Simulation summary

An Ag substitutional on Sc in NiAs-type scandium monotelluride (1 in every 18 substituted) was studied in hybrid DFT (HSE06) (remark: doubtful), where its substitution energy equals 1.39 eV.

FrAgSnF6 in P312 was studied in HISS, where its shear modulus (Hill average) equals 6.54 GPa, its Young's modulus (Hill average) equals 17.67 GPa, its elastic constant C11 equals 35.71 GPa, its elastic constant C12 equals 24.85 GPa, its elastic constant C13 equals 12.40 GPa and its elastic constant C33 equals 20.82 GPa.